Relaxed structures from a DFT study of the gas-phase oxidative addition Rh(MeCp) + Cl2 → Rh(MeCp)Cl2

They can include metastable forms and fragments. Learned potentials proposed many of the starting structures.

A free molecule (6 C, 2 Cl, 7 H and 1 Rh atoms, singlet), relaxed in ωB97X-D3(BJ):
16
pbc="F F F"
Rh -1.247 0.355 0.29
C 0.743 -1.242 -1.583
H 1.808 -1.479 -1.744
H 0.196 -2.183 -1.433
H 0.356 -0.746 -2.484
C 0.603 -0.353 -0.389
C 0.642 1.09 -0.394
H 0.724 1.717 -1.281
C 0.398 1.534 0.926
H 0.283 2.57 1.244
C 0.265 0.367 1.779
H 0.033 0.382 2.844
C 0.428 -0.786 0.977
H 0.322 -1.82 1.305
Cl -2.929 -1.016 0.938
Cl -2.625 1.61 -0.996
